Within RPBE ΔSCF on r2SCAN+rVV10 geometries, a surface Rh atom (bonded to 9 Rh, and to Ti of the adsorbate; level with the adsorbate-free surface's top heavy atom) beside intact adsorbed Ti(OMe)4 on bare Rh(111) (coverage 1.01 per nm²) (remark: its lab check passed, but had no case like this) is found to have a Rh 3d5/2 binding energy (referenced to the Fermi level, calibrated to one measured line) of 306.95 eV and a Rh 3d5/2 binding energy shift relative to the substrate peak of -0.27 eV.